| Crystal | Symmetry | System | Method | Remark | ¹⁷O isotropic hyperfine coupling constant [MHz] | Anisotropic ¹⁷O hyperfine coupling constant b (A∥ = a + 2b) [MHz] |
|---|---|---|---|---|---|---|
| polar orthorhombic HfO2 | Pca2_1 | fluorine replacing oxygen complexed with zirconium replacing hafnium, charge 0, spin 1/2, on the O site with 3 Hf at a mean 2.10 Å, about C1 symmetry, nucleus: O with 2 Hf at 2.01 to 2.09 Å and 1 Zr at 2.20 Å, 2.2 Å from the atom with the most spin | r2SCAN on HSE06 geometries | the electron may be partly the host's own; in a test radical the isotropic part was over 25% off the all-electron value | -9.29 | -4.50 |